Q: What does DFT-PBE give for Ga$_{5}$AlSb$_{5}$P [Cm]?
A: The ΔH$_{mix}$ relative to Ga$_{5}$AlSb$_{6}$ (Cm) and Ga$_{5}$AlP$_{6}$ (Cm) is 33.61 meV atom⁻¹.